Computed values

[r2SCAN ΔSCF on r2SCAN+rVV10 geometries] hydroxylated wurtzite ZnO(0001) with a bridging OH density of 5.6 × 10¹⁴ cm⁻², surface Zn atom (bonded to 3 O, and to C of the adsorbate; 1.2 Å below the adsorbate-free surface's top heavy atom) beside intact adsorbed acetylacetone (enol), coverage 0.92 per nm² (remark: the slab has an unscreened polarization field; the slab's own field lowers the top's lines by roughly 0.2 eV against the substrate's; its calibration, in a metal, may not carry over; at best metastable, as a reacted form is lower; a bond of the surface opens): Zn 2p3/2 core-level binding energy (CLBE, from the surface's pre-adsorption vacuum level, aligned to one measured peak) = 1024.35 eV